[r2SCAN+D4] GaNH2 (P3m1, No. 156): mass density = 3.51 g/cm^3, formation energy ΔEcp relative to the most competing phases = -2 meV atom⁻¹